{"formula": "Br9K3Mo2", "sg": "P63/m", "xc": "r2SCAN+U+rVV10", "electron mass (in the ab plane) [m_e]": 2.0, "electron mass (along c) [m_e]": 8.6}
{"formula": "Al2FeRh", "sg": "P4/mmm", "xc": "r2SCAN", "states at the Fermi level per eV per atom of its element (Fe 3d)": 0.33, "states at the Fermi level per eV per atom of its element (Rh 4d)": 0.17, "states at the Fermi level per eV per atom of its element (Al 3p)": 0.075}
{"formula": "O3Rb3Tc", "sg": "Cmcm", "xc": "r2SCAN", "largest spin moment within a sphere [μB]": 0.90}
{"formula": "KO5TeV", "sg": "P21/c", "xc": "HSE06", "calculated band gap [eV]": 4.54}